Simulation summary

* Pd2Au3 in C2/m: PET-OMat-S (machine-learned potential) lowest optical phonon at the zone centre (negative if imaginary) 72.06 cm⁻¹